Computed values

Compound  Case  Theory  Remark  Result
gallium nitride (GaN)  As substituting for N paired with F substituting for N, charge +1, spin 1/2, about C1 symmetry, nucleus: Ga with 3 N at 1.93 to 1.94 Å and 1 As at 2.31 Å, 3.69 Å from the atom with the most spin  HSE06  this charge is never the stable one  ⁶⁹Ga quadrupole coupling constant 8.19 MHz; EFG asymmetry (Vxx − Vyy)/Vzz 0.29; net spin within the atom's Voronoi cell 0.010 electrons; s contribution to the site's PAW-sphere spin magnetisation 0.002 electrons; p contribution to the site's PAW-sphere spin magnetisation 0.004 electrons; Nd↑ − Nd↓ in the atom's PAW sphere 0.001 electrons
beta-gallium oxide  Al substituting for Ga paired with Be substituting for Ga, charge +1, spin 1, on the Ga site with 4 O at a mean 1.84 Å and the Ga site with 6 O at a mean 2.00 Å, about C1 symmetry, nucleus: Ga with 4 O at 1.81 to 1.93 Å, 3.37 Å from the atom with the most spin  r2SCAN on HSE06 geometries  the sign means little, as η is near 1  ⁶⁹Ga quadrupole coupling constant 28.3 MHz